We ran r²SCAN+rVV10 on a 2-atom indium cluster supported on monolayer HfS$_2$ in the 1T phase (most stable horizontal arrangement) and found that its minimum In–In distance within the cluster is 3.84 Å, its minimum distance to surface S atoms is 2.82 Å, its Bader net charge on the supported cluster (positive = electron-deficient) is 1.37 e, its net Hirshfeld spin moment of the cluster is 0.0 μB and its binding energy of the cluster to the surface, relative to the free cluster in the same frozen geometry (positive if bound) is 3.35 eV.